DFT results

Formula  Functional  Remark  P(CN = 2) for O [%]  P(CN = 3) for O [%]  P(CN = 4) for O [%]  P(CN = 5) for O [%]
amorphous In-Ga-Sn oxide (In:Ga:Sn = 4:1:1)  r2SCAN meta-GGA  a learned potential made the glass; not checked against measurements  1  52  46  1